Simulation summary

Mg₂SCl₂ [P3̄m1], orbitals: Cl Mg S by r2SCAN+rVV10 -> relative Cl-s weight at the conduction band edge of the isolated layer 1 %, proportion of chlorine p states at the bottom of the conduction band of a free-standing single layer 7 %, relative Mg-s weight at the conduction band edge of the isolated layer 64 %, relative S-s weight at the conduction band edge of the isolated layer 2 %, proportion of sulfur p states at the bottom of the conduction band of a free-standing single layer 0.0 %